{"compound": "V2TaB6", "space_group": "#191", "method": "r2SCAN", "reflectance at 450 nm [%]": 43, "reflectance at 550 nm [%]": 58, "reflectance at 633 nm [%]": 62, "reflectance at 650 nm [%]": 63}
{"compound": "Pd5YCaSi2", "space_group": "#123", "method": "r2SCAN", "reflectance at 450 nm [%]": 48, "reflectance at 550 nm [%]": 60, "reflectance at 633 nm [%]": 66, "reflectance at 650 nm [%]": 66}
{"compound": "Zn8Ni4Y", "space_group": "#139", "method": "r2SCAN", "reflectance at 450 nm [%]": 55, "reflectance at 550 nm [%]": 57, "reflectance at 633 nm [%]": 55, "reflectance at 650 nm [%]": 55}
{"compound": "Nb4VSn2", "space_group": "R-3m", "method": "r2SCAN", "reflectance at 450 nm [%]": 52, "reflectance at 550 nm [%]": 54, "reflectance at 633 nm [%]": 56, "reflectance at 650 nm [%]": 56}
{"compound": "AlNi8Ge2", "space_group": "#71", "method": "r2SCAN", "reflectance at 450 nm [%]": 48, "reflectance at 550 nm [%]": 61, "reflectance at 633 nm [%]": 66, "reflectance at 650 nm [%]": 67}
{"compound": "In5Au2Sr", "space_group": "#71", "method": "r2SCAN", "reflectance at 450 nm [%]": 70, "reflectance at 550 nm [%]": 71, "reflectance at 633 nm [%]": 72, "reflectance at 650 nm [%]": 72}
{"compound": "PdRuPuU", "space_group": "#216", "method": "r2SCAN", "reflectance at 450 nm [%]": 64, "reflectance at 550 nm [%]": 64, "reflectance at 633 nm [%]": 66, "reflectance at 650 nm [%]": 66}
{"compound": "A15 GaNb3", "method": "r2SCAN", "reflectance at 450 nm [%]": 53, "reflectance at 550 nm [%]": 58, "reflectance at 633 nm [%]": 61, "reflectance at 650 nm [%]": 60}
{"compound": "FeNiAu", "space_group": "Imm2", "method": "r2SCAN", "reflectance at 450 nm [%]": 58, "reflectance at 550 nm [%]": 65, "reflectance at 633 nm [%]": 65, "reflectance at 650 nm [%]": 66}
{"compound": "Al4Pd6Ca", "space_group": "#187", "method": "r2SCAN", "reflectance at 450 nm [%]": 48, "reflectance at 550 nm [%]": 52, "reflectance at 633 nm [%]": 59, "reflectance at 650 nm [%]": 60}
{"compound": "Sc5Cu2Te", "space_group": "I4/mcm", "method": "r2SCAN", "reflectance at 450 nm [%]": 37, "reflectance at 550 nm [%]": 49, "reflectance at 633 nm [%]": 51, "reflectance at 650 nm [%]": 50}
{"compound": "SnAuCu6", "space_group": "#187", "method": "r2SCAN", "reflectance at 450 nm [%]": 56, "reflectance at 550 nm [%]": 67, "reflectance at 633 nm [%]": 80, "reflectance at 650 nm [%]": 82}
{"compound": "BaCa2IrO5", "space_group": "Immm", "method": "r2SCAN", "reflectance at 450 nm [%]": 14, "reflectance at 550 nm [%]": 11, "reflectance at 633 nm [%]": 25, "reflectance at 650 nm [%]": 30}
{"compound": "Nb2Si", "space_group": "#140", "method": "r2SCAN", "reflectance at 450 nm [%]": 55, "reflectance at 550 nm [%]": 54, "reflectance at 633 nm [%]": 56, "reflectance at 650 nm [%]": 56}
{"compound": "YCBr", "space_group": "#12", "method": "r2SCAN+rVV10", "reflectance at 450 nm [%]": 22, "reflectance at 550 nm [%]": 33, "reflectance at 633 nm [%]": 35, "reflectance at 650 nm [%]": 35}
{"compound": "TaAlBiO6", "space_group": "#149", "method": "r2SCAN", "reflectance at 450 nm [%]": 20, "reflectance at 550 nm [%]": 18, "reflectance at 633 nm [%]": 22, "reflectance at 650 nm [%]": 21}
{"compound": "Zn8Hf", "space_group": "#139", "method": "r2SCAN", "reflectance at 450 nm [%]": 65, "reflectance at 550 nm [%]": 63, "reflectance at 633 nm [%]": 64, "reflectance at 650 nm [%]": 65}
{"compound": "Zn9Rh2La", "space_group": "#141", "method": "r2SCAN", "reflectance at 450 nm [%]": 56, "reflectance at 550 nm [%]": 59, "reflectance at 633 nm [%]": 61, "reflectance at 650 nm [%]": 62}
{"compound": "In2Pd2Sc", "space_group": "#166", "method": "r2SCAN", "reflectance at 450 nm [%]": 43, "reflectance at 550 nm [%]": 53, "reflectance at 633 nm [%]": 56, "reflectance at 650 nm [%]": 57}
{"compound": "PtIrWV", "space_group": "#47", "method": "r2SCAN", "reflectance at 450 nm [%]": 59, "reflectance at 550 nm [%]": 61, "reflectance at 633 nm [%]": 60, "reflectance at 650 nm [%]": 60}
{"compound": "AuCu6Rh", "space_group": "#123", "method": "r2SCAN", "reflectance at 450 nm [%]": 59, "reflectance at 550 nm [%]": 64, "reflectance at 633 nm [%]": 67, "reflectance at 650 nm [%]": 67}
{"compound": "Cu2NbZrGe4", "space_group": "#99", "method": "r2SCAN", "reflectance at 450 nm [%]": 53, "reflectance at 550 nm [%]": 54, "reflectance at 633 nm [%]": 59, "reflectance at 650 nm [%]": 60}
{"compound": "Sc2Ni2Rh4C", "space_group": "I4/mmm", "method": "r2SCAN", "reflectance at 450 nm [%]": 52, "reflectance at 550 nm [%]": 56, "reflectance at 633 nm [%]": 57, "reflectance at 650 nm [%]": 57}
{"compound": "Rh2La2H5", "space_group": "#74", "method": "r2SCAN", "reflectance at 450 nm [%]": 31, "reflectance at 550 nm [%]": 29, "reflectance at 633 nm [%]": 36, "reflectance at 650 nm [%]": 38}
{"compound": "Ni4GeP", "space_group": "Pnma", "method": "r2SCAN", "reflectance at 450 nm [%]": 51, "reflectance at 550 nm [%]": 55, "reflectance at 633 nm [%]": 56, "reflectance at 650 nm [%]": 57}
{"compound": "AgNi2Sc", "space_group": "#123", "method": "r2SCAN", "reflectance at 450 nm [%]": 58, "reflectance at 550 nm [%]": 62, "reflectance at 633 nm [%]": 63, "reflectance at 650 nm [%]": 63}
{"compound": "Sc4C2TeS", "space_group": "#187", "method": "r2SCAN", "reflectance at 450 nm [%]": 34, "reflectance at 550 nm [%]": 39, "reflectance at 633 nm [%]": 35, "reflectance at 650 nm [%]": 34}
{"compound": "RhNiVNb", "space_group": "#47", "method": "r2SCAN", "reflectance at 450 nm [%]": 58, "reflectance at 550 nm [%]": 59, "reflectance at 633 nm [%]": 63, "reflectance at 650 nm [%]": 64}
{"compound": "Ir2SrSb2", "space_group": "#11", "method": "r2SCAN", "reflectance at 450 nm [%]": 42, "reflectance at 550 nm [%]": 50, "reflectance at 633 nm [%]": 56, "reflectance at 650 nm [%]": 57}
{"compound": "Zn4AgBa2Si3", "space_group": "#115", "method": "r2SCAN", "reflectance at 450 nm [%]": 54, "reflectance at 550 nm [%]": 54, "reflectance at 633 nm [%]": 53, "reflectance at 650 nm [%]": 52}
{"compound": "SnPt2Sc4", "space_group": "#194", "method": "r2SCAN", "reflectance at 450 nm [%]": 36, "reflectance at 550 nm [%]": 45, "reflectance at 633 nm [%]": 45, "reflectance at 650 nm [%]": 46}
{"compound": "PdZr2Ge2", "space_group": "#127", "method": "r2SCAN", "reflectance at 450 nm [%]": 44, "reflectance at 550 nm [%]": 45, "reflectance at 633 nm [%]": 46, "reflectance at 650 nm [%]": 47}